Simulation summary

According to r2SCAN+rVV10, W3Te4Se2 (C2/c) has a density of 9.30 g/cm³, an energy above competing phases of 34 meV/atom and a cohesive energy of 4.76 eV/atom. At the r2SCAN level, BaMgAl (P4/nmm) shows a density of 3.20 g/cm³, an energy above competing phases of 33 meV/atom, a cohesive energy of 2.62 eV/atom and a states at Fermi level of 0.69 per eV per atom. According to r2SCAN, Ti4Pt2C3 (P-3m1) has a density of 9.41 g/cm³, an energy above competing phases of 72 meV/atom, a cohesive energy of 6.79 eV/atom and a states at Fermi level of 0.32 per eV per atom. At the r2SCAN+rVV10 level, Mg2CdTeSe2 (Pmn2_1) shows a density of 4.30 g/cm³, an energy above competing phases of 51 meV/atom and a cohesive energy of 3.25 eV/atom. Experiment gives ZnCl2 (P42/nmc) a density of 3.09 g/cm³ (β, calculated from lattice parameters). Experiment gives ZnCl2 (phase not stated) a cohesive energy of 789.14 kJ/mol, or 2.7263 eV per atom (atomisation enthalpy at 298 K). At the r2SCAN level, ZnCl2 (P42/nmc) shows a density of 3.02 g/cm³ and a cohesive energy of 2.74 eV/atom. According to r2SCAN, La2MgTeSe3 (Pnma) has a density of 4.75 g/cm³, an energy above competing phases of 87 meV/atom and a cohesive energy of 4.68 eV/atom. According to PBEsol, FeNiSb (P-62m) has a density of 7.88 g/cm³, an energy above competing phases of 202 meV/atom and a states at Fermi level of 0.69 per eV per atom. According to r2SCAN, ThCuAsO (P4/nmm) has a density of 9.66 g/cm³, an energy above competing phases of -61 meV/atom, a cohesive energy of 6.00 eV/atom and a states at Fermi level of 0.03 per eV per atom. According to r2SCAN+rVV10, LiCdGaO3 (R-3m) has a density of 6.23 g/cm³ and a cohesive energy of 4.13 eV/atom. At the r2SCAN level, Hf2MnIr (P4/mmm) shows a density of 15.20 g/cm³, an energy above competing phases of 55 meV/atom, a cohesive energy of 6.35 eV/atom and a states at Fermi level of 0.28 per eV per atom. According to r2SCAN, Ca15OsO16 (Cmcm) has a density of 4.06 g/cm³, an energy above competing phases of 93 meV/atom and a cohesive energy of 5.64 eV/atom. At the r2SCAN level, Zr9Ta3Pd32Al14 (P4mm) shows a density of 9.27 g/cm³, an energy above competing phases of 42 meV/atom, a cohesive energy of 5.22 eV/atom and a states at Fermi level of 0.40 per eV per atom. At the r2SCAN level, CeCo4B4-type YRh4B4 shows a density of 8.64 g/cm³, an energy above competing phases of 19 meV/atom, a cohesive energy of 6.27 eV/atom and a states at Fermi level of 0.47 per eV per atom. According to r2SCAN, Sc11Tl2B20 (P-6m2) has a density of 4.98 g/cm³, an energy above competing phases of 24 meV/atom, a cohesive energy of 6.04 eV/atom and a states at Fermi level of 0.35 per eV per atom. At the r2SCAN level, KZr10O2N9 (R-3m) shows a density of 6.73 g/cm³, an energy above competing phases of 29 meV/atom, a cohesive energy of 6.91 eV/atom and a states at Fermi level of 0.30 per eV per atom. At the r2SCAN+rVV10 level, PbTiO4 (P2/c) shows a density of 7.52 g/cm³, an energy above competing phases of 3 meV/atom and a cohesive energy of 5.44 eV/atom. At the r2SCAN+rVV10 level, H6SiC2P2O6 (P6_3) shows a density of 1.98 g/cm³, an energy above competing phases of -6 meV/atom and a cohesive energy of 4.87 eV/atom. According to r2SCANh, Ti2W3N5 (Cm) has a density of 12.17 g/cm³ and an energy above competing phases of 39 meV/atom. According to r2SCAN+rVV10, Ba3Pb2O3 (Cmcm) has a density of 7.75 g/cm³, an energy above competing phases of 26 meV/atom, a cohesive energy of 4.78 eV/atom and a states at Fermi level of 0.15 per eV per atom. At the r2SCAN+rVV10 level, Na3C6(BH4) (P-3m1) (spin-paired calculation) shows a density of 1.52 g/cm³, a cohesive energy of 4.82 eV/atom and a states at Fermi level of 0.19 per eV per atom. At the r2SCAN+rVV10 level, Th3HfO8 (Pm-3m) shows a density of 10.23 g/cm³, an energy above competing phases of 104 meV/atom and a cohesive energy of 8.09 eV/atom. At the r2SCAN+U level, Ti11IrO24 (C2) shows a density of 4.41 g/cm³. According to r2SCAN, Ti4Al2Bi (Fmmm) has a density of 5.59 g/cm³, an energy above competing phases of 156 meV/atom, a cohesive energy of 4.24 eV/atom and a states at Fermi level of 0.68 per eV per atom. At the r2SCAN+U level, Tl2Mo3O12 (R-3) shows a density of 4.38 g/cm³ and an energy above competing phases of 10 meV/atom. According to r2SCAN, Sc5Ir2Ga5 (Immm) has a density of 7.35 g/cm³, an energy above competing phases of 36 meV/atom, a cohesive energy of 4.86 eV/atom and a states at Fermi level of 0.61 per eV per atom. According to r2SCAN+rVV10, BeAl2SiO6 (C2) has a density of 3.65 g/cm³, an energy above competing phases of 50 meV/atom and a cohesive energy of 6.50 eV/atom. According to r2SCAN, LuSc2WRu4 (R-3m) has a density of 10.84 g/cm³, an energy above competing phases of -3 meV/atom, a cohesive energy of 6.19 eV/atom and a states at Fermi level of 0.28 per eV per atom. According to r2SCAN, NaMg6GaS8 (Fm-3m) has a density of 2.89 g/cm³, an energy above competing phases of 41 meV/atom and a cohesive energy of 3.86 eV/atom. According to r2SCAN+rVV10, GaRhTe3 (R3m) has a density of 6.68 g/cm³ and a cohesive energy of 3.67 eV/atom. At the r2SCAN level, Mg8TiHg7 (I4/mmm) shows a density of 8.33 g/cm³, an energy above competing phases of 30 meV/atom, a cohesive energy of 1.54 eV/atom and a states at Fermi level of 0.34 per eV per atom. Experimentally, GeTe (R3m) has a density of 6.14 g/cm³ and a cohesive energy of 589 kJ/mol (heats of formation). According to r2SCAN+rVV10, GeTe (P63mc) has a density of 4.45 g/cm³, an energy above competing phases of 156 meV/atom and a cohesive energy of 3.18 eV/atom. As measured, KNH2 (P21/m) has a density of 1.59 g/cm³. At the r2SCAN level, potassamide (P2_1/m) shows a density of 1.75 g/cm³, an energy above competing phases of -101 meV/atom and a cohesive energy of 3.00 eV/atom.